Calculated properties

ordered Hf0.5Zr0.5O2 (No. 7), silver-for-hafnium substitution (AgHf), M_tot = 1 μ_B at q = 0, M_tot = 0 μ_B at q = -1
functional: HISS
mass-weighted displacement ΔQ between the charge states (0/-1): 2.41 amu^½ Å
largest displacement of an atom between the charge states (0/-1): 0.23 Å

alpha-Al2O3 (No. 167), nickel interstitial (Ni_i), M_tot = 0 μ_B at q = 0, M_tot = 1 μ_B at q = -1
functional: r2SCAN
remark: one charge is never the lowest (negative U)
mass-weighted displacement ΔQ between the charge states (0/-1): 3.04 amu^½ Å
largest displacement of an atom between the charge states (0/-1): 0.46 Å

a C vacancy near the interface of SiO2 on the polar faces of 4H-SiC (model 3), 1.2 Å into the 4H-SiC from interface 1, the Si face, (0001), of 4H-SiC against SiO2, at a site bonded to 4 Si
functional: HSE06
remark: one site in one model; the defect moves or rebonds away from this site; this method missed its lab check; includes rebonding
mass-weighted displacement ΔQ between the charge states (+2/0): 10.6 amu^½ Å

baddeleyite-type HfO2, niobium–silicon defect pair (NbHf–SiHf), M_tot = 1 μ_B at q = +2, M_tot = 0 μ_B at q = +1
functional: r2SCAN
remark: the same atoms are lower as another defect; one charge would lose its carrier to a band
mass-weighted displacement ΔQ between the charge states (+2/+1): 2.88 amu^½ Å
largest displacement of an atom between the charge states (+2/+1): 0.22 Å

rutile (TiO2), gold-for-titanium substitution (AuTi), M_tot = 0 μ_B at q = +1, M_tot = 1 μ_B at q = 0
functional: r2SCAN
remark: one charge is never the lowest (negative U); depends on the cell's size; a lower state was found
mass-weighted displacement ΔQ between the charge states (+1/0): 1.21 amu^½ Å
largest displacement of an atom between the charge states (+1/0): 0.13 Å

wurtzite AlN, lithium-for-aluminum substitution (LiAl), M_tot = 1 μ_B at q = -1, M_tot = 0 μ_B at q = -2
functional: HSE06
mass-weighted displacement ΔQ between the charge states (-1/-2): 1.16 amu^½ Å
largest displacement of an atom between the charge states (-1/-2): 0.25 Å

monoclinic ZrO2, palladium-for-zirconium substitution (PdZr), net magnetization 1 μB (q = -1), 0 μB (q = -2), metastable geometry for q = -2
functional: HSE06
mass-weighted displacement ΔQ between the charge states (-1/-2): 2.15 amu^½ Å
largest displacement of an atom between the charge states (-1/-2): 0.28 Å

oxygen interstitial close to the amorphous ZrO2/amorphous Al2O3 interface, d = 5.3 Å into a-ZrO2 (interface 1), coordination 1 O + 2 Zr for charge +2 and 3 Zr for charge -2
functional: HSE06
remark: one site in one model; not converged with the cell's size; its depth differs with its charge; this method missed its lab check; includes rebonding
mass-weighted displacement ΔQ between the charge states (0/-2): 25.9 amu^½ Å